Simulation summary

Compound; Space group; System; Method; Remark; Result
lanthanum lutetium oxide (LaLuO₃); Imma; -; DFT (r2SCAN); -; "hole effective mass m_h* harmonically averaged over directions 0.996 m0; Voigt–Reuss–Hill shear modulus 69.58 GPa; E_Hill 180.6 GPa; isotropic Poisson ratio (VRH) 0.297; longitudinal sound velocity v_l (polycrystalline) 5.457 km/s"
orthorhombic MgSiN2; Pna21; at 6 GPa; LAK; -; "hole effective mass m_h* harmonically averaged over directions 1.450 m0; median energy of optical transitions 10.70 eV"
Ca₄SbS₂Cl; I4/mmm; -; OFR2; -; hole effective mass m_h* harmonically averaged over directions 0.437 m0
GeFBr; C2/m; -; rev-vdW-DF2; -; hole effective mass m_h* harmonically averaged over directions 0.881 m0
Ag₂TlRbTe₂; P3̄m1; -; DFT (r2SCAN); -; hole effective mass m_h* harmonically averaged over directions 0.428 m0
Ti₂ZrAl₄O₁₂; R3̄; +3% [112̄0] uniaxial strain; LAK; -; hole effective mass m_h* harmonically averaged over directions 1.385 m0
C₁₀H₈Cl₂CuI₂N₂; P1̄; +1.5% axial strain along [100] at fixed cross-section; optB88-vdW; -; "hole effective mass m_h* harmonically averaged over directions 2.130 m0; largest local spin magnetic moment μ_spin 0.473 μB"
KLiMnCl6; P312; -; SCAN+rVV10; doubtful; hole effective mass m_h* harmonically averaged over directions 5.096 m0
K₄Na₂SbBi; P6̄m2; -; WC; doubtful: the gap is so narrow that the bands may be inverted; hole effective mass m_h* harmonically averaged over directions 0.330 m0
C10H5ClO3; P-1; at 2 GPa; r2SCAN+D3(BJ)-ATM; doubtful; hole effective mass m_h* harmonically averaged over directions 7.439 m0
Sr₆AsP₂At₃; C2/m; +2% [100] uniaxial strain; DFT (r2SCAN); doubtful; hole effective mass m_h* harmonically averaged over directions 0.809 m0
GaAlSe3; Cmc21; -1.2% biaxial strain in the (010) plane; r2SCAN+D3(BJ); -; "hole effective mass m_h* harmonically averaged over directions 1.115 m0; strain energy 3.373 meV atom⁻¹; average in-plane stress (tensile positive) -1.948 GPa"
Mg₈SSe₇; P3m1; -3% equibiaxial strain in (0001); vdW-DF-C09; -; hole effective mass m_h* harmonically averaged over directions 0.699 m0
Zn₅MgTe₆; P3m1; -; WC; -; hole effective mass m_h* harmonically averaged over directions 0.236 m0
C₁₀H₆O₆; C2/c; 4.5 GPa; optB88-vdW; -; hole effective mass m_h* harmonically averaged over directions 1.700 m0
InAl2B2Sb4P; Imm2; on the lattice of InAl2B2Sb4As; LAK; -; hole effective mass m_h* harmonically averaged over directions 0.187 m0
Cu₂GeSn₃O₆; Cm; -; DFT (r2SCAN); doubtful: the gap is so narrow that the bands may be inverted; hole effective mass m_h* harmonically averaged over directions 2.737 m0
C₁₀H₄Cl₅NO₂S; P1̄; -2% [001] uniaxial strain; BEEF-vdW; doubtful; hole effective mass m_h* harmonically averaged over directions 4.738 m0
carbon dioxide-III; Cmce; 4 GPa; OFR2; -; hole effective mass m_h* harmonically averaged over directions 2.333 m0
Sn₂Ir₂SeS; Pc; -1.2% equibiaxial strain in (010); DFT (r2SCAN); doubtful; hole effective mass m_h* harmonically averaged over directions 0.367 m0
T-phase bismuth ferrite; -; -1.5% [100] uniaxial strain; r2SCAN+rVV10; doubtful; hole effective mass m_h* harmonically averaged over directions 1.360 m0
Al₂SnO₄; Cmcm; -; PBEsol+D3; -; hole effective mass m_h* harmonically averaged over directions 0.629 m0
KVN2; Fd-3m; -; SCAN+rVV10; doubtful; hole effective mass m_h* harmonically averaged over directions 0.288 m0
Al3GaP4S12Se4; P1; -; M11-L; -; hole effective mass m_h* harmonically averaged over directions 1.057 m0